When Ga1 Na1 O4 Si1 (I-4) is calculated with DFT (PBEsol), the elastic constant C33 is 58.99 GPa, the elastic constant C44 is 36.41 GPa, the Poisson's ratio (Hill average) is 0.281, the longitudinal speed of sound in a polycrystal is 5.232 km/s, the transverse speed of sound in a polycrystal is 2.885 km/s and the elastic Debye temperature is 401.1 K.